DFT results

formula	symmetry	theory	remark	excess enthalpy over a mechanical mixture of P21/c Ti2Ta3Si4 and P21/c Zr2Ta3Si4 [meV atom⁻¹]
ZrTiTa3Si4	P21, #4	r2SCAN+SOC	doubtful: it includes the strain energy of another functional's geometry	5.177